First-principles data

When WRu₂Al in P4/mmm, tetragonal is calculated with DFT (PBE), the density is 12.04 g/cm³, the mean distance to the nearest neighbour is 2.626 Å, the lattice constant a is 3.002 Å, the lattice constant c is 6.319 Å and the mean distance from the W site to its 8 nearest neighbours is 2.688 Å.
When GeSb₂Te₄ in R-3m, rhombohedral ((0001) plane strained biaxially by +1.2%) is calculated with DFT (PBEsol), the volume is 29.1 Å³ per atom.